{"compound": "Pt₄Co₃Fe", "space_group": "I4/mmm", "system": "Ir at the Co position (next to 4 Co and 8 Pt), 1 of 12 replaced", "method": "PBEsol+DMFT", "maximum dynamically screened moment of a d shell in the paramagnetic state [μB]": 2.706, "highest instantaneous on-site magnetic moment of the d electrons [μB]": 2.893}
{"compound": "NiCo₃", "space_group": "P6₃/mmc", "system": "(0001) slab, 7.9 Å slab", "method": "HISS", "calculated band gap [eV]": 0.0}
{"compound": "BaCd", "space_group": "Pm-3m", "method": "PBEsol", "mean atomic volume [Å^3/atom]": 36}
{"compound": "PtCo₈Rh₂", "space_group": "C2/m", "method": "PBEsol", "mean atomic volume [Å^3/atom]": 12}